Within PBEsol on HSE06 geometries, Zn on Y's site in cubic Y2O3 [Ia-3] (charge +2, spin 3/2, on the Y site with 6 O at a mean 2.28 Å, about C3 symmetry, nucleus: Y with 6 O at 2.20 to 2.39 Å, 2.39 Å from the atom with the most spin, mean of 3 alike) (remark: a lower, rearranged state exists; the ground state is unsure; the isotropic part lacks core polarization) is found to have an A_iso(⁸⁹Y) of 2.24 MHz and an Y-89 axial HFCC b (A∥ = a_iso + 2b) of -0.41 MHz.